rev-vdW-DF2 predicts that the H-transfer step from adsorbed CH3C(O)CHCCHC to the Ru(0001) surface, CH3C(O)CHCCHC* → CH2C(O)CHCCHC* + H* has a C–H distance in the transition state, breaking bond of 1.50 Å, a rigid-slab imaginary frequency at the first-order saddle point, given as a positive number of 967 1/cm, a net atomic Bader charges summed over the adsorbate in the transition state of -1.32 e and a zero-point vibrational energy correction to the forward reaction barrier of -0.15 eV.